crystal & symmetry & case & theory & remark & isotropic component of the ¹⁷⁷Hf hyperfine tensor [MHz] & dipolar ¹⁷⁷Hf hyperfine coupling constant T (A∥ = a$_{iso}$ + 2T) [MHz] \\
\hline
monoclinic HfO2 & P21/c & S on O's site next to Ti on Hf's site, charge -1, spin 1/2, on the O site with 3 Hf at a mean 2.08 Å, about C1 symmetry, nucleus: Hf with 7 O at 2.04 to 2.25 Å, 3.24 Å from the atom with the most spin & DD-PBE0 on HSE06 geometries & hardly checked against measurements for such a metal; the isotropic part lacks core polarization & 8.42 & -0.26 \\
HfZrO$_4$ & Pc & Al incorporated on the Hf sublattice paired with Ta incorporated on the Hf sublattice, polar orthorhombic phase, Hf and Zr in alternate (001) planes, charge +1, spin 1/2, about C1 symmetry, nucleus: Hf with 7 O at 2.02 to 2.47 Å, 2.47 Å from the atom with the most spin & DD-PBE0 on HSE06 geometries & the isotropic part lacks core polarization & -8.96 & 0.29 \\
hafnon (HfSiO$_4$) & - & Al incorporated on the Si sublattice paired with P incorporated on the Si sublattice, charge +1, spin 1/2, about Cs symmetry, nucleus: Hf with 8 O at 2.06 to 2.29 Å, 2.2 Å from the atom with the most spin & r2SCAN on HSE06 geometries & the isotropic part lacks core polarization & -13.1 & -0.69 \\